Simulation summary

r²SCAN+rVV10 run on C₁₈H₁₆N₂O₆ (P1̄) finished: calculated band gap = 2.40 eV
r²SCAN+rVV10 run on La₈IrPt₃Te₄ (R3̄m) finished: states at the Fermi level per eV per atom of its element (La 5d) = 0.71, states at the Fermi level per eV per atom of its element (La 4f) = 0.080, states at the Fermi level per eV per atom of its element (Ir 5d) = 0.085, states at the Fermi level per eV per atom of its element (Pt 5d) = 0.050, states at the Fermi level per eV per atom of its element (Te 5s) = 0.009, states at the Fermi level per eV per atom of its element (Te 5p) = 0.17